Calculated properties

r²SCAN predicts that AcCoO3 [R-3c] has a net magnetization of 0.40 Bohr magnetons per atom. PBE0 gives CdLuNaF₆ [No. 143] an atomic volume of 11.9 Å3/atom. r²SCAN predicts that CePtSi [P-6m2] has a density ρ of 9.40 g/cm³, a cohesive energy E_c of 5.95 eV atom⁻¹ and a N(E_F) of 1.282 per eV per atom. r²SCAN gives Ru₃MnBa₂As₄ [No. 129] a net magnetization of 0.00 Bohr magnetons per atom. GGA-PBEsol predicts that ZrScN₂ [No. 123] (remark: metallic, and in good metals electrons carry most of the heat) has a κ_e at 300 K (Wiedemann–Franz, r2SCAN) of 68.00 W/m-K, a Debye-averaged speed of sound of 6.07 km s⁻¹, a maximum sound velocity over all directions of 9.43 km s⁻¹, a minimum sound velocity over all directions of 5.23 km s⁻¹, a polycrystalline specific acoustic impedance ρv_L of 53.8 MRayl and a κ_min (Cahill, 300 K) of 1.53 W/m-K. HSE06 gives MgGeB₂O₆ [No. 15] a theoretical minimum direct band gap of 6.58 eV. r2SCAN+U gives PtNiRb₂F₆ [No. 123] a formation energy from the elements of -2.22 eV atom⁻¹. GGA-PBE gives U2AsP [R-3m] a net magnetization of 0.00 Bohr magnetons per atom. r2SCAN+U, with Ce³⁺ and U = 5 eV gives Ce2GaB9 [Cmmm] (U: 5, valence: 3) a position of the highest occupied 4f level (r2SCAN+U) of -3.7 eV and a position of the lowest unoccupied 4f level (r2SCAN+U) of 1.9 eV. GGA-PBE gives Co₃Fe₅ [No. 229] a maximum atomic magnetic moment μ_max of 2.74 Bohr magnetons, a μ_0M of 2.33 T, an unsigned degree of spin polarisation at E_F of 11 % and an energy of the lowest non-ferromagnetic order relative to the ferromagnetic state of 172 meV per magnetic atom. r²SCAN predicts that NpOs2 [Fd-3m] has a formation energy from the elements of -0.18 eV atom⁻¹. GGA-PBE predicts that cubic perovskite VBaO₃ has a density ρ of 6.37 g/cm³, an energy relative to competing phases of 111 meV/atom, a cohesive energy E_c of 5.99 eV atom⁻¹ and a N(E_F) of 0.36 per eV per atom. r2SCAN+rVV10 gives ZnCaCsCl₅ [No. 15] an atomic volume of 30.7 Å3/atom. HSEsol gives SnAg₂Te₂ [No. 164] an atomic volume of 26.7 Å3/atom. r2SCAN+rVV10 predicts that Be₄NaO₄ [No. 187] has a net magnetization of 0.00 Bohr magnetons per atom. r2SCAN+U predicts that FeRbF₆ [No. 148] has a density ρ of 3.58 g/cm³ and an energy relative to competing phases of -75 meV/atom. r2SCAN+rVV10 gives Ca6PtI10 [P-1] a density ρ of 4.35 g/cm³, an energy relative to competing phases of 109 meV/atom and a cohesive energy E_c of 3.63 eV atom⁻¹. r²SCAN gives GaBiK₂F₆ [No. 10] an atomic volume of 18.7 Å3/atom. r²SCAN predicts that PaGdBa₂O₆ [No. 225] has a density ρ of 7.24 g/cm³ and a cohesive energy E_c of 6.71 eV atom⁻¹. GGA-PBE gives Rh₃O₅F [No. 31] a theoretical E_gap of 0.00 eV. r²SCAN predicts that Zn₄Cu₂IrRu [No. 123] has a formation energy from the elements of -0.12 eV atom⁻¹. r2SCAN+rVV10 gives KNaAl2S4 [I-4] a density ρ of 2.18 g/cm³, an energy relative to competing phases of 43 meV/atom and a cohesive energy E_c of 4.16 eV atom⁻¹. GGA-PBEsol predicts that GaCsO₂ [No. 122] has a density ρ of 5.59 g/cm³. r2SCAN+rVV10 predicts that Mo₆K₃Te₆F [No. 187] has a G of 14.8 GPa and a modulus of elasticity of 36.8 GPa.